DFT results

PBEsol on r2SCAN geometries run on AlSc (Pm-3m, No. 221), vacancy-mediated Y diffusion, on the Sc sublattice, in a pair with one Sc vacancy (remark: the same calculation in r2SCAN missed its lab check; the whole cell distorts, so it may depend on the cell's size; an upper bound) finished: extrinsic diffusion activation energy (fixed vacancy concentration) = 1.59 eV
HSE06 hybrid DFT run on Ge4SSe3 (P-1, No. 2), Ta_Ge, ordered alloy, host site 2i (neighbors: 1 × S, 2 × Se, ⟨d⟩ = 2.53 Å) (remark: spin-orbit coupling matters here, and is left out; less sure for a partly filled d or f shell; a charge may not be stable) finished: (2+/3+) triple donor level above the valence band = 0.09 eV, (2+/3+) triple donor level below the conduction band = 1.37 eV, (2−/1−) double acceptor level above the valence band = 1.40 eV, (2−/1−) double acceptor level below the conduction band = 0.06 eV
transition-state theory on RPBE//r2SCAN+rVV10 run on bare AlN(10-10), reaction H2 → H* + H* (dissociative adsorption), 0.93 nm² cell (remark: r2SCAN+rVV10 missed its lab check on barriers) finished: common logarithm of the barrier-crossing frequency per free site, in s⁻¹, from the gas at 1 Torr and 100 °C = 2.9, common logarithm of the barrier-crossing frequency per free site, in s⁻¹, from the gas at 1 Torr and 200 °C = 3.0, common logarithm of the barrier-crossing frequency per free site, in s⁻¹, from the gas at 1 Torr and 300 °C = 3.1, common logarithm of the barrier-crossing frequency per free site, in s⁻¹, from the gas at 1 Torr and 400 °C = 3.2
r2SCAN+rVV10 run on fluorinated (-111) facet of m-HfO2 carrying 18.3 F per square nanometre, ligand transfer F* + PCl3 → Cl* + PFCl2, which hands Cl to a top Hf atom (originally bonded to 5 F and 3 O), 1.31 nm² surface cell (remark: not checked against measurements; other bonds change too; the product has a lower form; the starting site has a lower form; the surface is metastable, as it has a lower form) finished: reaction energy at infinite separation of both reactants and products = 0.98 eV, desorption energy of the product molecule = 0.85 eV
harmonic transition-state theory on r2SCAN+rVV10//rev-vdW-DF2 run on reaction Zr(CH3O)* → Zr* + CH3O* on Al-terminated D023-ZrAl3(110) (remark: the same calculation in rev-vdW-DF2 missed its lab check on barriers) finished: log10(k_f/s⁻¹) at 200 °C = -3.9, log10(k_f/s⁻¹) at 300 °C = -1.1, log10(k_f/s⁻¹) at 400 °C = 0.8, common logarithm of the rate constant of the back reaction in s⁻¹ per site, at 300 °C and unit coverages = 3.7
RPBE on r2SCAN geometries run on Al3Ru2 (I4/mmm, No. 139), Cu_Al, lowest-energy inequivalent site (remark: not checked against measurements) finished: solution energy of Cu relative to bulk Cu and bulk Al = 1.63 eV
r2SCAN+rVV10 run on a free-standing (-111) film of 6 cation layers cut from monoclinic (P21/c) Hf0.5Zr0.5O2, Hf and Zr in alternate planes, with 2 H2O taken up on each face, doped with 2 N for O and 1 O vacancy per 44 Å² cell, dopants in the middle layers (remark: not checked against measurements; sensitive to the arrangement of H) finished: mean change on doping in the bond vectors of cation layer 1, counted from the face with the higher vacuum level before doping = 0.06 Å, mean change on doping in the bond vectors of cation layer 2, counted from the face with the higher vacuum level before doping = 0.14 Å, mean change on doping in the bond vectors of cation layer 3, counted from the face with the higher vacuum level before doping = 0.43 Å, mean change on doping in the bond vectors of cation layer 4, counted from the face with the higher vacuum level before doping = 0.03 Å, mean change on doping in the bond vectors of cation layer 5, counted from the face with the higher vacuum level before doping = 0.01 Å, mean change on doping in the bond vectors of cation layer 6, counted from the face with the higher vacuum level before doping = 0.01 Å
HSE06 on r2SCAN geometries run on Si3Ge (P-4m2) with Tl on 12.5% of the Ge sites (1.5×10²¹ cm⁻³), ordered alloy, periodic array of neutral dopants, at the undoped r2SCAN lattice, no spin-orbit coupling (remark: not checked against measurements) finished: number of free holes per dopant atom = 1, calculated band gap E_g of the undoped host = 0.905 eV
optB88-vdW//rev-vdW-DF2 run on reaction RhO(MeCp)* → Rh(MeCp)* + O* on Rh(100) (remark: this method puts whole depositions too far uphill; a bond is so stretched that an adsorbate may be little more than its pieces; a ligand is bound by another atom than usual; an adsorbate's ring lies on the surface, and has nearly left its metal) finished: energy change of the surface reaction, each species adsorbed on its own = -0.22 eV
r2SCAN+rVV10 run on short-circuited Mo(110)/Hf0.5Zr0.5O2(001)/Mo(110) capacitor with a polar Pca2_1 film, 8 cation planes thick, ordered alloy, bcc Mo strained to fit the film, abrupt single-domain model, polarization counted from cubic fluorite, with Ta in place of the metal of the electrode's first plane at its top interface, polarized away from the top interface, planes counted from the interface that the polarization points away from (remark: not checked against measurements) finished: mean Bader charge per cation in cation plane 7 = 2.66 e, mean Bader charge per cation in cation plane 8 = 2.26 e
ωB97M-V/SMD//B3LYP-D4 run on the intermediate in the aqueous oxidation of the Si-H bond of Si(OSiH3)2(SiH3)-H (a cluster model of silicon's native oxide) by ClO⁻, 3 further explicit waters, etchant at 1 mol/L, multistep oxidation; at this point: adduct finished: Wiberg bond index of the Si–H bond to the leaving group = 0.85, IAO charge on the central Si atom = 1.23 e, IAO charge q(H) of the leaving atom = -0.21 e
transition-state theory on r2SCAN+rVV10 run on one HF molecule on free-standing graphene with an N_4V_2 defect (a divacancy whose 4 rim atoms are N) (remark: not checked against measurements; rough, by a factor of ten or more; no tunnelling) finished: common logarithm of the passage rate in s⁻¹ through one opening from gas at 1 bar and 25 °C = -48.1, log10(A/s⁻¹) for barrier crossing through the sheet, per pore, from the gas at 1 bar and 25 °C = 4.3, common logarithm of the passage rate in s⁻¹ through one opening from gas at 1 bar and 400 °C = -18.8, log10(A/s⁻¹) for barrier crossing through the sheet, per pore, from the gas at 1 bar and 400 °C = 4.4